First-principles data

Q: What does r²SCAN+U give for monoclinic BaSrYWO6 (P2)?
A: The O 2p orbital occupancy per atom is 5.0 and the O 2p-band center vs. VBM (occupied states) is -4.15 eV.